| Compound | System | Functional | Result |
|---|---|---|---|
| second transition state in the aqueous cleavage of the Ge-O bond of Ge(OH)3-OSi(OH)3 (a cluster model of SiGe's oxide) by HF with H3O⁺ | 3 further explicit waters, etchant at 1 mol/L, its parts already together, associative path; at this point: H transfer | ωB97M-V/SMD//B3LYP-D4 | Wiberg bond order between the central Ge and the leaving O 0.45; IAO charge on the central Ge atom 1.78 e; intrinsic atomic orbital (IAO) charge of the departing oxygen -0.91 e |
| the second intermediate in the aqueous cleavage of the Ge-O bond of GeCl2(OH)-OGeH3 (a cluster model of GeO2) by H2O2 (keeping its O-O bond) | 3 further explicit waters, etchant at 1 mol/L, associative path; at this point: adduct | ωB97M-V/SMD//B3LYP-D4 | Wiberg bond order between the central Ge and the leaving O 0.49; IAO charge on the central Ge atom 1.43 e; intrinsic atomic orbital (IAO) charge of the departing oxygen -0.78 e |
| 2nd intermediate of Ge-O scission in GeO$_2$ wet etching (etchant HF, water solvent, cluster model Ge(OH)$_3$-OGe(OH)$_3$) | 3 further explicit waters, etchant at 1 mol/L, associative path; at this point: adduct | ωB97M-V/SMD//B3LYP-D4 | Wiberg bond order between the central Ge and the leaving O 0.39; IAO charge on the central Ge atom 1.79 e; intrinsic atomic orbital (IAO) charge of the departing oxygen -0.81 e; bond order (Wiberg) of the new Ge–F linkage 0.52 |
| the second intermediate in the aqueous cleavage of the Ge-O bond of Ge(OH)3-OSiH3 (a cluster model of SiGe's oxide) by H3PO4 | 3 further explicit waters, etchant at 1 mol/L, associative path; at this point: adduct | ωB97M-V/SMD//B3LYP-D4 | Wiberg bond order between the central Ge and the leaving O 0.37; IAO charge on the central Ge atom 1.74 e; intrinsic atomic orbital (IAO) charge of the departing oxygen -0.84 e |
| third intermediate in the aqueous cleavage of the Ge-O bond of Ge(OH)F2-OGe(OH)3 (a cluster model of GeO2) by water | 3 further explicit waters, in pure water, associative path; at this point: adduct | ωB97M-V/SMD//B3LYP-D4 | Wiberg bond order between the central Ge and the leaving O 0.58; IAO charge on the central Ge atom 1.77 e; intrinsic atomic orbital (IAO) charge of the departing oxygen -0.96 e |
| the fourth transition state in the aqueous cleavage of the Ge-O bond of Ge(OH)3-OSiH3 (a cluster model of SiGe's oxide) by NH3 | 3 further explicit waters, etchant at 1 mol/L, associative path; at this point: Ge-O breaks | ωB97M-V/SMD//B3LYP-D4 | Wiberg bond order between the central Ge and the leaving O 0.13; IAO charge on the central Ge atom 1.68 e; intrinsic atomic orbital (IAO) charge of the departing oxygen -0.89 e |
| first reaction intermediate formed when H$_3$PO$_4$ breaks the Ge-O bond of Ge(OH)$_2$F-OGe(OH)$_3$ (a model cluster for GeO$_2$) in water | 3 further explicit waters, etchant at 1 mol/L, associative path; at this point: adduct | ωB97M-V/SMD//B3LYP-D4 | Wiberg bond order between the central Ge and the leaving O 0.70; IAO charge on the central Ge atom 1.79 e; intrinsic atomic orbital (IAO) charge of the departing oxygen -0.94 e |
| third transition state in the aqueous cleavage of the Ge-O bond of Ge(OH)3-OGeH3 (a cluster model of GeO2) by F⁻ | 3 further explicit waters, etchant at 1 mol/L, associative path; at this point: Ge-O breaks | ωB97M-V/SMD//B3LYP-D4 | Wiberg bond order between the central Ge and the leaving O 0.12; IAO charge on the central Ge atom 1.74 e; intrinsic atomic orbital (IAO) charge of the departing oxygen -0.85 e |